Formula; Symmetry; Case; Method; Remark; CBM depth below vacuum [eV]
Sb2Se2Te; R3m; nanosheet, 1 layer; DFT (PBE); doubtful; 3.93